First-principles data

According to RPBE, P substituting for Se (site 1 of 2) in SnPtS2Se2 (space group P3m1) (1 in 8) (remark: doubtful: the moment doesn't fit the electron count, so bands are partly filled on this k-mesh) has a net μ_spin per cell of 0.778 μ_B and a maximum spin magnetic moment on a single atom of 0.086 μ_B.